Calculated properties

Q: What does r²SCAN-D4//ωB97X-D3(BJ) give for the gas-phase dissociation Ru(EtCp)Me(CO) → Ru(EtCp)(CO) + CH3 (remark: not checked against measurements)?
A: The bond cleavage energy at 0 K is 2.39 eV.

Q: What does B2GP-PLYP-D3(BJ)//ωB97X-D3(BJ) give for the loss of O2CH from ZnCl(O2CH) to give ZnCl in the gas phase (remark: not checked against measurements)?
A: The bond cleavage energy at 0 K is 4.53 eV.

Task: estimate the CCSD(T)//ωB97X-D3(BJ) result for OCH3 → HCHO + H (gas phase) (parent molecule: methoxy radical) (remark: not checked against measurements).
Answer: bond cleavage energy at 0 K 0.85 eV

Q: What does CCSD(T)//ωB97X-D3(BJ) give for IrI(CO)3 → Ir(CO)3 + I (gas phase) (remark: not checked against measurements)?
A: The bond cleavage energy at 0 K is 3.01 eV.

Task: estimate the PBE0-D3(BJ)//ωB97X-D3(BJ) result for the gas-phase dissociation TiEtCl2 → TiEtCl + Cl (remark: not checked against measurements).
Answer: bond cleavage energy at 0 K 4.80 eV

Task: estimate the B2GP-PLYP-D3(BJ)//ωB97X-D3(BJ) result for MoHF → MoH + F (gas phase) (remark: not checked against measurements).
Answer: bond cleavage energy at 0 K 5.04 eV

Task: estimate the CCSD(T)//ωB97X-D3(BJ) result for TaH2F3 → TaHF3 + H (gas phase) (remark: not checked against measurements).
Answer: bond cleavage energy at 0 K 2.83 eV

Task: estimate the PBE0-D3(BJ)//ωB97X-D3(BJ) result for the gas-phase dissociation ScMe3 → ScMe2 + CH3 (remark: not checked against measurements).
Answer: bond cleavage energy at 0 K 2.79 eV